Computed values

[r2SCAN] additional B atom in a-WN, in one cell, at the highest saddle of the easiest endless path, with nearby atoms N 1.48, N 1.50, W 2.14, W 2.31, W 2.60 Å away (remark: a learned potential made the glass): imaginary vibrational frequency of B in the fixed host (lowest of three modes) = 206 cm⁻¹, vibrational frequency of B in the fixed host (middle of three modes) = 614 cm⁻¹, vibrational frequency of B in the fixed host (highest of three modes) = 936 cm⁻¹